First-principles data

1. sodium nitrite (No. 44), (010) slab, 10.8 Å thick: r²SCAN specific surface energy 0.45 J/m²
2. TiRuO4 (P-421m): GGA-PBEsol ΔHf -2.08 eV per atom
3. MgPb (No. 51), (100) slab, 10.7 Å thick: LDA computed band gap 0.00 eV
4. titanium(III) phosphide (No. 194): PET-MAD-S 1.6 (machine-learned potential) volume 15.5 Å³ per atom
5. Ti5NbN6 (C2/m): MACE-MPA-0 (machine-learned potential) bulk modulus B 256 GPa
6. MgSn5O6 (No. 6), ultrathin sheet, 2 ML: LDA direction-averaged hole mass mh (harmonic mean) 1.690 m0
7. Ni3CuSn2 (No. 187): GGA-PBE ΔHf -0.05 eV per atom
8. SnPb3S2Se2, ultrathin sheet: HSE06@PBE (remark: doubtful) CBM depth below vacuum 2.88 eV